Simulation summary

rhombohedral Pb₅C₃Ge₂ [R3m, no. 160], under 2.5 GPa; RPBE; density of states within about 0.2 eV of the Fermi level: 0.290 states/eV per atom
cubic silver monoiodide (AgI) [F4̄3m, no. 216], (001) biaxial strain, ε = +3%; HSE06; calculated smallest direct gap: 2.442 eV [experiment: unstrained AgI (zincblende, F-43m): band gap = 2.8 eV]
orthorhombic W₃MoS₆Se₂ [Imm2, no. 44], (010) biaxial strain, ε = +2%; B3LYP; calculated band gap: 1.36 eV
trigonal MgZn₂O₃ [P3m1, no. 156], ordering with P3m1 symmetry, 17% of pairs unlike; MACE-MPA-0+D3(BJ) (machine-learned potential); volume: 12.0 Å³/atom